Calculated properties

formula  space group  system  functional  remark  result
the reactant complex of the gas-phase oxidative addition Rh(acac) + SiHCl3 → RhH(SiCl3)(acac)  -  triplet; acac: acetylacetonate  ωB97X-D3(BJ)  -  Si–H distance (bond broken in the reaction) 1.46 Å; MBO(Si–H) for the bond broken during the reaction 0.95; d(Rh–Si) for the bond formed by the reaction 2.31 Å; Mayer bond index of the Rh-Si bond that the reaction creates 0.71; d(Rh–H) for the bond formed by the reaction 3.28 Å; Mayer bond index of the Rh-H bond that the reaction creates 0.00
4H-silicon carbide  -  Ti$_\text{Si}$–Sc$_\text{Si}$ pair, 4H polytype, -1 charge state, Si site with 4 C neighbors at 1.88–1.89 Å  DFT (r2SCAN)  such values missed their lab check  initial-state Si 2p ΔBE referenced to the defect-free host (1 atom, distance to defect center 4.1 Å, algebraic minimum over 2 nonequivalent sites at that distance) -0.47 eV; initial-state ΔE$_{B}$(Si 2p) w.r.t. perfect crystal (one atom at r = 4.1 Å from defect center, higher-valued of 2 site types at this r) -0.26 eV; initial-state chemical shift of the silicon 2p binding energy for one atom 4.6 Å from the centre of the defect, referenced to the perfect lattice -0.32 eV
SiH$_{3}$N(CH$_{3}$)$_{2}$* dissociation to SiH$_{2}$N(CH$_{3}$)$_{2}$* + H* on the (112) face of Si-terminated tetragonal WSi$_{2}$ carrying 4.0 N(CH$_{3}$)$_{2}$ per nm²  -  A = 1.24 nm²  harmonic transition-state theory on r2SCAN+rVV10//rev-vdW-DF2  the same calculation in rev-vdW-DF2 missed its lab check on clean surfaces' barriers; may be too fast, as any rise to the separated fragments isn't counted  log10(k$_{1}$/s⁻¹), forward step, T = 200 °C -1.0; log10(k$_{1}$/s⁻¹), forward step, T = 300 °C 1.2; log10(k$_{1}$/s⁻¹), forward step, T = 400 °C 2.7; log₁₀ of the reaction probability per gas-surface collision at 300 °C, without blocking by the layer -12.0
wurtzite gallium nitride  P6$_{3}$mc  Li$_\text{Ga}$–F$_\text{N}$ pair, defect charge 0, Cs point symmetry  DFT (r2SCAN)  -  average distance between the defect Li and its 3 neighbouring N atoms in a supercell of 72 lattice sites sampled at a single k-point 1.970 Å; average distance between the defect F and its 3 neighbouring Ga atoms in a supercell of 72 lattice sites sampled at a single k-point 2.134 Å; total spin moment m$_{spin}$ 0 Bohr magnetons
the reaction SiH3N(CH3)2* → N(CH3)2* + SiH3* on Ru/Si-terminated CsCl-type RuSi(110) precovered with 6.2 CO per nm²  -  0.97 nm² cell  harmonic transition-state theory on r2SCAN+rVV10//rev-vdW-DF2  the same calculation in rev-vdW-DF2 missed its lab check on clean surfaces' barriers; the surface itself rearranges; no saddle was found on the path; may be too fast, as any rise to the separated fragments isn't counted  log₁₀ of the reaction probability per gas-surface collision at 300 °C, without blocking by the layer 0.0
amorphous Ga-Zn oxide (Ga:Zn = 1:2)  -  Ga atom (bonded to 4 O; 2.64 Å from the defect) at interstitial H (charge +1; as a hydroxyl; nearest metals Zn at 2.4 Å, Zn at 2.5 Å, Ga at 2.6 Å, Zn at 2.7 Å and Ga at 3.4 Å)  HSE06 on r2SCAN geometries  such values missed their lab check; a learned potential made the glass; includes a lasting rearrangement of the glass; the sign means little, as η is near 1  ⁷¹Ga QCC (C_Q) -7.7 MHz
amorphous indium gallium zinc oxide with an atomic ratio of In:Ga:Zn = 1:1:4  -  O atom (neighbours Zn at 1.94 Å (which has 4 O), Zn at 1.98 Å (4 O), Zn at 2.01 Å (4 O), Zn at 2.17 Å (5 O); 2.06 Å from the defect) at an O vacancy (charge +2; the missing O was bonded to 4 Zn; nearest metals Zn at 1.9 Å, Zn at 2.0 Å, Zn at 2.2 Å, Zn at 2.5 Å and Zn at 3.4 Å)  r2SCAN with a full core hole  such values missed their lab check; a learned potential made the glass; includes a lasting rearrangement of the glass  shift in the O K-edge absorption threshold with respect to the same atom without the defect -0.82 eV; O K-edge XANES centroid shift (same atom, with defect minus without) 0.19 eV
the reaction SiH3Cl* → SiH3* + Cl* on Si-terminated IrSi(011) (axes b < a < c) precovered with 5.1 F per nm²  -  1.57 nm² cell  harmonic transition-state theory on r2SCAN+rVV10//rev-vdW-DF2  the same calculation in rev-vdW-DF2 missed its lab check on clean surfaces' barriers; it may split as it lands  log10(k$_{1}$/s⁻¹), forward step, T = 200 °C -5.7; log10(k$_{1}$/s⁻¹), forward step, T = 300 °C -2.6; log10(k$_{1}$/s⁻¹), forward step, T = 400 °C -0.4
a-InGaZnO$_{4}$  -  Zn atom (neighbours O at 1.92, 1.98 and 2.14 Å; H at 1.64 Å; nearest metal Zn at 2.72 Å; 1.64 Å from the defect) at an O vacancy with one H 4.2 Å away (charge -1; as H on metal; the missing O was bonded to 2 In, 1 Ga and 1 Zn; the metals nearest to the vacant site are In at 1.6 Å, In at 2.0 Å, Zn at 2.2 Å, Ga at 3.3 Å and Ga at 3.4 Å)  LAK ΔSCF on r2SCAN geometries  not checked against measurements; a learned potential made the glass; metals trap two of the electrons, and in HSE06 such forms are almost never as stable as charge +1; without the cell's charged background, about 0.2 eV higher per unit of positive charge  Zn 2p chemical shift in binding energy, referenced to the average of all Zn sites in the defect-free film 0.13 eV
the gas-phase dissociative ionization e⁻ + NbF5(NMe3) → NbF4(NMe3) + F⁺ + 2 e⁻  -  -  B2GP-PLYP-D3(BJ)//ωB97X-D3(BJ)  not checked against measurements  thermodynamic threshold energy at 0 K 22.76 eV
reaction Al(CH3)3* → Al(CH3)2* + CH3* on Al-terminated RuAl(100) precovered with 1.9 dmbd per nm²  -  1.61 nm² cell, dmbd: 2,3-dimethylbutadiene  optB88-vdW//rev-vdW-DF2  the same calculation in rev-vdW-DF2 missed its lab check on clean surfaces' barriers; the program warned about an electronic state  reverse barrier height, E$_{b}$,rev, from products at infinite separation on the surface 1.20 eV
amorphous Al2SiO5  -  reaction Si-O + H2 → Si-H + H-O of one molecule with one Si-O bond, at one 1.64 Å bond picked as typical, with the attacked Si bonded to 4 O, and the leaving O to 1 Si and 2 Al at angles of 128° and 132° to the bond, at the transition state  r2SCAN+rVV10  a learned potential made the glass; other bonds change too  imaginary-mode wavenumber with the rest of the host held rigid 682 cm⁻¹; Si–O distance (attacked atom to leaving atom) 1.98 Å; Si–H distance (attacked atom to the molecule's attacking atom) 1.55 Å; distance d(H–H) between the molecule's attacking atom and the atom being transferred 1.07 Å; distance between the leaving O and the transferred H 1.16 Å
hafnium silicate  I4$_{1}$/amd  V$_\text{Hf}$–Si$_\text{Hf}$ pair, charge 0, spin 1, about C1 symmetry, nucleus: Si with 4 O at 1.61 to 1.70 Å, 1.7 Å from the atom with the most spin  hybrid DFT (HSE06)  the isotropic part lacks core polarization  weakest principal silicon-29 hyperfine coupling 15.2 MHz; ²⁹Si A-tensor principal component of second-largest magnitude 16.6 MHz; largest-magnitude principal value of the ²⁹Si hyperfine tensor 17.0 MHz
CH2CCHNH adsorbed on Al/Cu-terminated θ-CuAl2(101)  -  -  rev-vdW-DF2  this method missed its lab check  ΔE$_{form}$ with CH$_{4}$, NH$_{3}$ and H$_{2}$ gases as the energy reference 3.09 eV
amorphous indium gallium zinc oxide with an atomic ratio of In:Ga:Zn = 1:3:6  -  O atom (bonded to 4 Zn; 3.26 Å from the defect) at an O vacancy holding two H (charge +2; as one H on metal and a hydroxyl; the missing O was bonded to 4 Zn; nearest metals Zn at 1.8 Å, Zn at 2.1 Å, Zn at 2.7 Å, Zn at 2.9 Å and Ga at 3.5 Å)  DFT (r2SCAN)  such values missed their lab check; a learned potential made the glass  ¹⁷O C_Q 1.74 MHz; asymmetry parameter η of the electric field gradient tensor 0.72
thermal ALD of RhSi on Si-terminated MnP-type RhSi(011) (axes b < a < c) from [RhCl(CO)2]2, then Si2H6  -  doses: 10 Pa for 2 s then 100 Pa for 10 s, with 5 s purges  a mean-field microkinetic model on RPBE//rev-vdW-DF2 (worse than guessing on published processes)  this model missed its lab check; growth from the precursor alone may be false; the model has no sink for the precursor's carbon, so any that stays limits growth; some by-products' volatility is assumed; saturation is unsure, as dense layers rebuild the surface; self-limited growth  net Rh deposition per ALD cycle at 100 °C 0.22 atoms/nm²; net Si deposition per ALD cycle at 100 °C 0.22 atoms/nm²